beta-Ga₂O₃ in C2/m, nearest-neighbor Zn_Ga–N_O pair, charge +2, spin 1, on the Ga site with 4 O at a mean 1.84 Å and the O site with 3 Ga at a mean 1.91 Å, about C1 symmetry, nucleus: Ga with 5 O at 1.89 to 2.04 Å, 2.44 Å from the atom with the most spin; DFT-HSE06 (remark: the ground state is unsure); ⁶⁹Ga quadrupole coupling constant: 24.1 MHz; quadrupolar asymmetry parameter η_Q: 0.25; spin-up minus spin-down electron count in the atom's Voronoi cell: 0.018 electrons; s-projected spin magnetization within the atom's PAW sphere: -0.001 electrons; atomic p spin population ρ_p (PAW sphere): 0.004 electrons; N_d↑ − N_d↓ in the atom's PAW sphere: 0.008 electrons
GaN, nearest-neighbor Zn_Ga–Mg_Ga pair, charge 0, spin 1, about Cs symmetry, nucleus: Ga with 4 N at 1.93 to 1.95 Å, 3.76 Å from the atom with the most spin, mean of 2 alike; r2SCAN on HSE06 geometries (remark: probably depends on the cell's size); ⁶⁹Ga quadrupole coupling constant: -5.60 MHz; spin-up minus spin-down electron count in the atom's Voronoi cell: -0.002 electrons